AM05 run on W3Mo5 (C2) finished: density of states within about 0.2 eV of the Fermi level = 0.560 states/eV per atom
r2SCAN+D3(BJ)-ATM+SOC run on Pt₂CdAl (P4/mmm) finished: density of states within about 0.2 eV of the Fermi level = 0.280 states/eV per atom